Calculations on Co1 Si3 Ta8 [P422] with PBEsol (remark: without LO-TO splitting) yield a highest-frequency Γ mode without LO–TO splitting of 444 1/cm. With HSEsol, we obtain for Cu2 Se1 Sn1 Te3 Zn1 [Cm] (+1% biaxial strain parallel to (001)) (remark: doubtful) a theoretical direct gap Eg,dir of 0.543 eV.